crystal & space group & method & energy of mixing from HgSe and HgS in the F-43m structure [meV/atom] \\
\hline
cubic ordered HgSe0.25S0.75 & P-43m & LDA & 3.521 \\